According to r2SCAN+rVV10, Ruddlesden-Popper Sr5Ti4O13 ((001) film at -3% biaxial strain, space group Ccce) (remark: not checked against measurements) has an O contribution to the valence band maximum of 0.95 and a CBM Ti fraction of 0.95.
According to r2SCAN+rVV10, perovskite BaZrO3 (stress-free, space group I4/mcm) (remark: not checked against measurements; its symmetry isn't settled) has an O contribution to the valence band maximum of 0.99, a CBM Zr fraction of 0.89 and a CBM Ba fraction of 0.07.